According to OFR2, LiTaS$_{3}$ (Pnma) (biaxial ε$_{∥}$ = +1%, (010) plane) has a theoretical smallest direct gap of 0.911 eV.
According to optB88-vdW, Y$_{2}$PdZnO$_{6}$ (R$\bar{3}$) has a theoretical band gap of 1.75 eV.